{"compound": "monoclinic Na4FeSbO6", "space_group": "C2, No. 5", "method": "r²SCAN+U", "hole effective mass at 6° from the a* axis [m₀]": 11, "hole effective mass along the b axis [m₀]": 12, "valence-band hole effective mass at an angle of 6° to c [m₀]": 23}
{"compound": "triclinic C10H11CdNO8", "space_group": "P-1, No. 2", "method": "r²SCAN+rVV10", "C 2p orbital occupancy per atom": 2.5, "C 2p-band center vs. VBM (occupied states) [eV]": -5.33, "O 2p orbital occupancy per atom": 4.8, "O 2p-band center vs. VBM (occupied states) [eV]": -4.04}
{"compound": "LaAuSi2", "space_group": "Cmcm", "method": "r2SCAN", "mean imaginary part of the interband dielectric function from 800 to 2500 nm": 30}
{"compound": "CsCuTeBr6", "space_group": "C2", "method": "r²SCAN+rVV10", "computed smallest valence-to-conduction band separation at the same k-point [eV]": 1.28, "computed band-gap energy (incl. SOC) [eV]": 1.09}